Simulation summary

## Ta2Co3Au2 in No. 166
LDA results
remark: doubtful: it includes the strain energy of another functional's geometry
formation enthalpy: -0.2 eV atom⁻¹

## CaTi2WO8 in No. 12, (100)-oriented surface, 3.5 Å thick layer
HISS results
remark: doubtful: it includes the strain energy of another functional's geometry
surface energy γ: 1.5 J/m2

## Mn3CrAl4B4 in No. 8
PET-OMat-S (machine-learned potential) results
incompressibility: 156 GPa

## Sc4Ir2PdZn in No. 166, gallium-on-zinc substitution (Ga_Zn), 1/4 substitution
PBEsol results
electronic density of states near the Fermi level (within about 0.4 eV): 0.564 states/eV per atom

## CuAuSn in No. 139, indium-on-gold substitution (In_Au), 1/10 substitution
r²SCAN+D3(BJ)-ATM results
electronic density of states near the Fermi level (within about 0.4 eV): 0.296 states/eV per atom

## Fe7Co2PtNi4 in No. 10, palladium-on-cobalt substitution (Pd_Co), 1/4 substitution
r2SCAN results
electronic density of states near the Fermi level (within about 0.4 eV): 0.681 states/eV per atom
electron spin polarization in an energy window around EF: -62.04 %
net magnetic moment of the simulation cell (spin only): 52.95 μB
highest spin magnetic moment among all atomic sites: 3.128 μB

## Ba2NiF6 in P-3m1, (10-10) surface, 9.9 Å film
r2SCAN results
EA: 0.8 eV

## Ti3Ir in Immm, (010) surface, 8.8 Å film
HSE06 results
vacuum work function: 4.5 eV

## Rh2PdAl3 in No. 123
PET-OMAD-S (machine-learned potential) results
incompressibility: 177 GPa

## beta-Al2TiO5, selenium-on-aluminum substitution (Se_Al), 1/12 substitution
BEEF-vdW results
remark: doubtful: it includes the strain energy of another functional's geometry
substitutional energy: 8.9 eV

## Ta4MoVC6 in C2/m, (110) surface, 8.8 Å film
HSE06 results
remark: doubtful: it includes the strain energy of another functional's geometry
surface energy γ: 2.4 J/m2

## Pb2SeO4F2 in No. 15, (110)-oriented surface, 8.7 Å thick layer
PBEsol results
EA: 2.7 eV

## In4Ga3Sb7 in Cm
HISS results
calculated widest DOS gap near the Fermi level EF: 0.311 eV
calculated HOMO-LUMO energy gap ΔEHL: 0.311 eV

## Mn4Ga4Al3In in No. 44
r2SCAN results
electronic density of states near the Fermi level (within about 0.4 eV): 0.450 states/eV per atom
electron spin polarization in an energy window around EF: -21.46 %
highest spin magnetic moment among all atomic sites: 2.553 μB

## Ba3Ta2O7 in I4/mmm, Nb substituting for Ta, 1 in 4
r²SCAN+SOC results
electronic density of states near the Fermi level (within about 0.4 eV): 0.254 states/eV per atom

## Ni8Zn5HgGe2 in No. 65
PBEsol results
electronic density of states near the Fermi level (within about 0.4 eV): 0.499 states/eV per atom

## Pb5CdSe6 in C2/m, (010) surface, 12.8 Å film
PBEsol results
calculated Eg: 0.8 eV

## InGa2TeSe2 in No. 156
r²SCAN+D3(BJ) results
cell length a: 3.954 angstrom
c-axis lattice parameter: 24.91 angstrom

## RbBrF2 in No. 166, (11-20)-oriented surface, 9.1 Å thick layer
HSE12s results
calculated Eg^dir: 4.994 eV

## Mn5Si3-type Zr5Si3 in No. 193, manganese-on-silicon substitution (Mn_Si), 1/12 substitution
PBEsol results
electronic density of states near the Fermi level (within about 0.4 eV): 0.662 states/eV per atom
electron spin polarization in an energy window around EF: 0.27 %
net magnetic moment of the simulation cell (spin only): 1.412 μB
highest spin magnetic moment among all atomic sites: 1.759 μB

## Y7Pd2Se2 in No. 44, (010)-oriented surface, 7.6 Å thick layer
HSE06 results
electronic density of states near the Fermi level (within about 0.2 eV): 0.974 states/eV per atom

## Hf4VC5, (001) film, about 11 Å thick ({100} on the underlying cubic axes), with B for the outermost C
PBEsol results
⟨dNN⟩: 2.188 angstrom
distance between the outermost atomic planes: 9.156 angstrom
distance from a substituted site to the nearest host atom in the film: 2.276 angstrom

## CrRh in No. 123, (110)-oriented surface, 9.2 Å thick layer
HSE06 results
remark: doubtful: it includes the strain energy of another functional's geometry
surface energy γ: -1.4 J/m2

## YLuSc2In2O in No. 63
vdW-DF-C09 results
electronic density of states near the Fermi level (within about 0.4 eV): 0.562 states/eV per atom